| compound | space group | method | result |
|---|---|---|---|
| Fe-Pt-Cu compound Fe2Pt3Cu | P4/mmm | r²SCAN | maximum ρλ over the transport axes 12.6 ×10⁻¹⁶ Ω m²; transport spin polarization Pt 35 % |
| Nb7P4 (niobium phosphide) | C2/m | r²SCAN | maximum ρλ over the transport axes 24.5 ×10⁻¹⁶ Ω m² |